Computed values

B2 RuGa was studied in AM05, where its DOS within ~0.2 eV of E_F equals 0.884 states/eV per atom and its mean Fermi velocity ⟨v_F⟩ equals 4.836 10⁵ m/s.
Within revPBE, TaAg3 [Pm-3m] is found to have a DOS within ~0.2 eV of E_F of 1.782 states/eV per atom and a mean Fermi velocity ⟨v_F⟩ of 2.206 10⁵ m/s.
alpha-Ti [P63/mmc] was studied in DFT-PBE, where its DOS within ~0.2 eV of E_F equals 1.084 states/eV per atom and its mean Fermi velocity ⟨v_F⟩ equals 2.580 10⁵ m/s.
Within revPBE, AgCuSn [F-43m] is found to have a DOS within ~0.2 eV of E_F of 0.374 states/eV per atom and a mean Fermi velocity ⟨v_F⟩ of 11.13 10⁵ m/s.
Within DFT (LDA), VWSi [F-43m] is found to have a DOS within ~0.2 eV of E_F of 0.897 states/eV per atom, a mean Fermi velocity ⟨v_F⟩ of 2.928 10⁵ m/s, a spin polarisation of the electronic states near the Fermi level of 2.45 % and a highest spin moment of any atom of 0.783 μ_B.
Mo2GeSi [Fm-3m] (on the lattice of Ru2GeSi) was studied in DFT-PBE, where its DOS within ~0.2 eV of E_F equals 1.025 states/eV per atom, its mean Fermi velocity ⟨v_F⟩ equals 4.783 10⁵ m/s and its highest spin moment of any atom equals 0.000 μ_B.
Within DFT (LDA), fcc calcium (external pressure of 3 GPa) (remark: doubtful: the average over energy may be far from the value at the Fermi level itself, and can even change the other way) is found to have a DOS within ~0.2 eV of E_F of 1.022 states/eV per atom.
Within DFT-PBEsol, hcp zinc [P6_3/mmc] ((0001) plane strained biaxially by -2.4%) is found to have a DOS within ~0.2 eV of E_F of 0.206 states/eV per atom, a direction-averaged ω_p of 9.203 eV, a Drude ħω_p (ab-plane component) of 8.760 eV, a free-carrier plasma energy in the c direction of 10.03 eV, a ⟨ρλ⟩ (orientational average) of 9.026 10⁻¹⁶ Ω m² and an in-plane ρ_0 × λ (⊥ c) of 9.502 10⁻¹⁶ Ω m². As measured, unstrained Zn (P63/mmc) has a plasma energy of 10 eV.